First-principles data

## Y2ZnRhO6 (space group P21/c)
r2SCAN shifted to the HSE06 gap results
calculated energy difference ΔE (absorption onset minus band gap): 0.00 eV
direct-transition absorption onset at α = 10 × 10⁴ cm⁻¹: 1.60 eV
direct contribution to the absorption coefficient at 589 nm: 11 per μm
ideal solar cell efficiency for a 0.5 μm thick absorber with direct absorption only: 29.4 %

## CaYAuS3 (space group Cmcm)
r2SCAN shifted to the HSE06 gap results
calculated energy difference ΔE (absorption onset minus band gap): 0.17 eV
direct-transition absorption onset at α = 10 × 10⁴ cm⁻¹: 3.40 eV
direct contribution to the absorption coefficient at 589 nm: 0.00 per μm
ideal solar cell efficiency for a 0.5 μm thick absorber with direct absorption only: 10.9 %